DFT results

[r²SCAN] K6AlO3 (space group C2/m, no. 12), wavelength: 633, thickness: 10: mean absorption cross section per unit volume of a small sphere in water at wavelengths from 400 to 700 nm = 7.8 μm² per μm³, mean absorption cross section per unit volume of a small sphere in water at wavelengths from 700 to 1350 nm = 56.0 μm² per μm³, average interband ε2 from 800 to 2500 nm = 5.5
[r²SCAN] LiCuMn5Te8 (space group P3m1), wavelength: 633, thickness: 10: mean absorption cross section per unit volume of a small sphere in water at wavelengths from 400 to 700 nm = 15.7 μm² per μm³, mean absorption cross section per unit volume of a small sphere in water at wavelengths from 700 to 1350 nm = 14.3 μm² per μm³, average interband ε2 from 800 to 2500 nm = 21.0
[r²SCAN] Cu8AlGe (space group P21), wavelength: 633, thickness: 10: mean absorption cross section per unit volume of a small sphere in water at wavelengths from 400 to 700 nm = 14.7 μm² per μm³, mean absorption cross section per unit volume of a small sphere in water at wavelengths from 700 to 1350 nm = 3.5 μm² per μm³, average interband ε2 from 800 to 2500 nm = 55.4
[r²SCAN] LiV2O4 (space group Fd-3m): mean absorption cross section per unit volume of a small sphere in water at wavelengths from 400 to 700 nm = 0.4 μm² per μm³